Simulation summary

monoclinic ZrO2 [P21/c], Ti on Zr's site next to a vacancy of O, charge +1, spin 1/2, on the O site with 3 Zr at a mean 2.09 Å, about C1 symmetry, nucleus: Zr with 6 O at 2.00 to 2.25 Å, 3.59 Å from the atom with the most spin by DD-PBE0 on HSE06 geometries (remark: not checked against measurements) => ⁹¹Zr quadrupole coupling constant C$_Q$ -51.7 MHz
beta-Si3N4 [P63/m], Hf on Si's site next to interstitial O, charge -1, spin 1/2, about C1 symmetry, nucleus: Si with 4 N at 1.70 to 1.74 Å, 2.98 Å from the atom with the most spin by r²SCAN on HSE06 geometries (remark: this charge is never the stable one; the isotropic part lacks core polarization) => ²⁹Si a$_{iso}$ 17.6 MHz, ²⁹Si anisotropic HFCC A$_{aniso}$ (A∥ = A$_{iso}$ + 2A_aniso) -0.95 MHz
α-cristobalite SiO$_2$(101) with a single-silanol density of 4.9 nm⁻², band of the rock of CH3 bonded to O (6 modes per cell) at the reacting site before the step O-Hf(OMe)3* + H2S → O-Hf(OMe)2(SH)* + MeOH (earlier: Hf(OMe)4 monomer binds at O-H and loses OMe as MeOH), 1.6 nm² supercell by r²SCAN+rVV10 (remark: such values missed their lab check in r2SCAN+rVV10) => harmonic vibrational frequency of the band's lowest mode 1172 cm-1, highest harmonic frequency in the band 1185 cm-1, harmonic vibrational wavenumber for light polarised along the surface normal 1184 cm-1, harmonic frequency ω as probed by a surface-parallel IR field 1179 cm-1
HF-induced splitting of ZrF$_3$-OZr(OH)$_3$ (ZrO$_2$ model cluster) at its Zr–O bond with H$_3$O⁺ as co-reactant under aqueous conditions, reactants plus 3 explicit H2O, preformed etchant complex conc. 1 M, incoming group attaches to the metal first by ωB97M-V/C-PCM//B3LYP-D4 (remark: this method missed its lab check; the change with temperature is unreliable; the metal has fewer neighbors than in many solids, so may react far more easily than its film; the metal may hold too few waters; ωB97M-V's barriers on metals are below measured ones; forms with a further bridge, which can be much lower, were left out) => base-10 logarithm of the per-bond Eyring rate in s⁻¹ at 80 °C and a pre-associated etchant concentration of 1 mol L⁻¹ 8.0
gaseous SbH2(NiPr2), name: (diisopropylamido)dihydridoantimony by binary-encounter-Bethe (BEB) theory on G0W0 levels//ωB97X-D3(BJ) (remark: not checked against measurements) => electron energy E$_{max}$ at peak ionization cross section 68 eV
the reaction cyclo[C(O)CHCH2CHCHCHCHCH]* → cyclo[C(O)CCH2CHCHCHCHCH]* + H* on Rh(100) by harmonic transition-state theory on r²SCAN+rVV10//rev-vdW-DF2 (remark: the same calculation in rev-vdW-DF2 missed its lab check on barriers) => lg(k$_{fwd}$/s⁻¹) at 200 °C 4.1, lg(k$_{fwd}$/s⁻¹) at 300 °C 5.7, lg(k$_{fwd}$/s⁻¹) at 400 °C 6.8, log10 of the reverse rate constant in s⁻¹ at 300 °C, per site at unit coverages 7.9
amorphous oxide of Ga and Zn in the atomic ratio 1:1, Zn atom (bonded to 3 O and 1 H; to 4 O without the defect; 1.77 Å from the defect) at an O vacancy holding two H (charge +2; as one H on metal and a hydroxyl; the missing O was bonded to 2 Ga and 1 Zn; nearest metals Ga at 1.5 Å, Zn at 2.4 Å, Ga at 2.5 Å, Zn at 3.1 Å and Zn at 3.3 Å) by HSE06 on r²SCAN geometries (remark: such values missed their lab check; a learned potential made the glass) => C_Q (e²qQ/h) of ⁶⁷Zn 21.0 MHz
gas-phase EI fragmentation pathway GaCl$_2$(NiPr$_2$) + e⁻ → [GaCl$_2$]⁺ + NiPr$_2$ + 2e⁻ by r²SCAN-D4//ωB97X-D3(BJ) (remark: not checked against measurements) => thermodynamic threshold (T = 0 K) 11.15 eV
amorphous oxide of Ga and Zn in the atomic ratio 2:1, Zn atom (bonded to 5 O; to 4 O without the defect; 3.92 Å from the defect) at an O vacancy with one H 2.0 Å away (charge -1; as H on metal; the missing O was bonded to 2 Ga and 2 Zn; the metals nearest to the vacant site are Ga at 1.5 Å, Zn at 1.6 Å, Ga at 2.0 Å, Zn at 2.7 Å and Zn at 2.8 Å) by r²SCAN (remark: such values missed their lab check; a learned potential made the glass; metals trap two of the electrons) => C_Q (e²qQ/h) of ⁶⁷Zn 25.2 MHz, asymmetry parameter of the nuclear quadrupole interaction 0.35
clean C(001)-2×1 (diamond), neutral P atom on C's site, surface cell area 1.01 nm² by r²SCAN+rVV10 (remark: a carrier lies partly on the slab's underside; includes a rearrangement of the surface; the reference's carrier lies at the surface, so it depends on that one's depth) => Bader charge of P in the top atomic layer 1.49 e
zincblende Si$_{0.5}$Ge$_{0.5}$, W interstitial defect, an ordered alloy, charge +1, spin 1/2, about C3v symmetry, nucleus: W with 4 Si at 2.44 to 2.52 Å and 6 Ge at 2.79 to 2.87 Å, part of the defect and with the most spin by DD-PBE0 on HSE06 geometries (remark: transition-metal guests' couplings missed their lab check; sensitive to the k-mesh; much of the isotropic part may be the PAW potential's error; the PAW potential made test molecules' isotropic parts too large; rough, as it's sensitive to the k-mesh; the orbital term is left out, and may be large; the isotropic part lacks core polarization) => ¹⁸³W isotropic hyperfine coupling constant -19.7 MHz
P-doped rutile TiO$_2$ (4 P on Ti sites and 1 Ti vacancy per 16 formula units), lowest-energy config. found, stress = 0, SG P1, ideal rutile axes, a ≤ b by PBEsol on r²SCAN+rVV10 geometries (remark: not checked against measurements; the rutile cell can't hold a distortion that may lower it) => average Born effective charge of Ti along the a axis 5.12 e, mean Ti BEC along b 5.26 e, site-averaged BEC of Ti along c 6.07 e, average Born effective charge of P along the a axis 4.14 e, mean P BEC along b 4.04 e, site-averaged BEC of P along c 5.11 e
reaction Ru(dmbd)(CO)3* → Ru(CH3C(CH2)C(CH2)CH2)(CO)3* + H* on Al-terminated RuAl(100) precovered with 4.3 C2H5 per nm², 1.61 nm² cell, dmbd: 2,3-dimethylbutadiene by harmonic transition-state theory on RPBE//rev-vdW-DF2 (remark: may be too fast, as any rise to the separated fragments isn't counted; the reactant is unbound in this method, so this means little) => lg(k$_{fwd}$/s⁻¹) at 200 °C -27.5, lg(k$_{fwd}$/s⁻¹) at 300 °C -20.9, lg(k$_{fwd}$/s⁻¹) at 400 °C -16.2
InGaZnO$_4$ (amorphous, OH coverage 6.9 nm⁻²), reaction O-H* + Si2H6 → O-SiH3* + SiH4 (first ligand exchange), 1.16 nm² surface cell by r²SCAN+rVV10 (remark: one patch of a glass that a learned potential made) => ZPE(TS) − ZPE(adsorbed reactants) -0.06 eV, ZPE correction to the TS energy (relative to separated reactants) -0.02 eV, ΔZPE of adsorption prior to reaction 0.05 eV, vibrational zero-point energy of the separated products relative to the separated reactants -0.05 eV
polar orthorhombic (Pca21) ZrO$_2$ with Sn on 6.25% of the cation sites, biaxially strained (0%) (111) film, single Zr$_{30}$Sn$_2$O$_{64}$ SQS, coherent polarization reversal through the tetragonal structure by r²SCAN+rVV10 => average anion displacement relative to the cations 0.559 Å, effective charge per anion over the polarisation reversal path -1.96 e
ordered Mg$_{0.75}$Cd$_{0.25}$Te [No. 215], Na interstitial defect, atomically ordered alloy by HSE06 => Na–Cd nearest-neighbour bond length for charge +1 3.00 Å
surface reaction CHNH$_2$_ads → CNH$_2$_ads + H_ads on tetragonal MoSi$_2$(110) terminated by both Mo and Si atoms by rev-vdW-DF2 (remark: this method missed its lab check) => intrinsic activation energy of the surface step, from the adsorbed reactant 0.46 eV
Mo(CO)6 adsorbed on chlorinated rutile TiO2(110), with 2.6 terminal Cl and 2.6 bridging Cl per nm², coverage 0.87 per nm², intact by r²SCAN+rVV10 (remark: not checked against measurements; depends on the slab's thickness) => adsorption energy, negative when adsorption is favourable -0.89 eV
electrode reaction [VOF(OH)(H$_2$O)$_3$] + e⁻ = [VF(OH)$_3$(H$_2$O)]⁻ + H$_2$O in aqueous solution by r²SCAN-D4/SMD//B3LYP-D4 with no outer waters and a literature proton hydration energy (remark: the same calculation in ωB97M-V/SMD missed its lab check; the method's mean absolute error on like measurements is 0.26 V) => standard reduction potential vs. SHE -0.49 V
H interstitial near the amorphous Al$_2$O$_3$/amorphous SiO$_2$ interface, within amorphous SiO$_2$, 0.7 Å off interface 1, attached to 1 O in charge state q = +1, to 2 Al in charge state q = -1 by HSE06 (remark: one site in one model; a metastable level; its depth differs with its charge; this method missed its lab check) => Fermi level above the amorphous Al$_2$O$_3$ VBM at which charge states 0 and -1 have equal formation energy 2.04 eV, conduction band minimum of amorphous Al$_2$O$_3$ minus the (0/-1) charge transition level 3.40 eV, Fermi level above the amorphous SiO$_2$ VBM at which charge states 0 and -1 have equal formation energy 2.56 eV, conduction band minimum of amorphous SiO$_2$ minus the (0/-1) charge transition level 4.91 eV
crystalline Mo$_2$Cl$_{10}$, 4 formula units per primitive cell of the P21/c molecular crystal by r²SCAN+rVV10//rev-vdW-DF2 (remark: the same calculation in rev-vdW-DF2 missed its lab check on differences between like compounds; melting and decomposition are ignored; the crystal's vibrations may need more k-points; the crystal's electronic state is unsure) => log10 of the vapor pressure in Pa at 25 °C -1.2, log10 of the vapor pressure in Pa at 75 °C 1.1, log10 of the vapor pressure in Pa at 125 °C 2.8, log10 of the vapor pressure in Pa at 175 °C 4.1, sublimation point at 1 Torr 376 K
the aqueous cleavage of the Si-O bond of Si(OSi(OH)3)F2-OSi(OH)3 (a cluster model of SiO2) by acid hydrolysis with H3O⁺, 3 further explicit waters, etchant at 1 mol/L, associative path by PBE0-D3(BJ)/SMD//B3LYP-D4 (remark: this method missed its lab check; probably too high, as the hydronium must stay beside the bond) => effective activation Gibbs energy at 25 °C (maximum rise above the lowest preceding minimum, reactants included) 78.7 kJ mol⁻¹, log₁₀(k$_{TST}$/s⁻¹) per bond (25 °C, [etchant] = 1 M) -1.0
reaction Ir(C2H4)2(Cp)* → Ir(C2H4)(Cp)* + C2H4* on Ir(211) precovered with 7.7 O per nm², 1.82 nm² surface supercell by harmonic transition-state theory on RPBE//rev-vdW-DF2 (remark: may be too fast, as any rise to the separated fragments isn't counted) => lg(k$_{fwd}$/s⁻¹) at 200 °C 5.1, lg(k$_{fwd}$/s⁻¹) at 300 °C 6.6, lg(k$_{fwd}$/s⁻¹) at 400 °C 7.6, log10 γ (reaction probability per gas-phase collision with the surface, no blocking by the layer, 300 °C) -10.4
cubic Sc2O3 [Ia-3], N on O's site next to N on O's site, charge +1, C2 symmetry by PBEsol at r²SCAN's lattice => bond length r(N–N) in the defect center 1.358 Å